Computed values

r2SCAN+rVV10 gives Eu<sub>3</sub>AsCl<sub>3</sub> (space group Pm-3m) a bulk modulus K of 38 GPa. an optimally tuned hybrid with spin-orbit coupling gives K<sub>2</sub>SnO<sub>2</sub>F<sub>2</sub> (space group I4/mmm) a theoretical energy gap of 4.51 eV.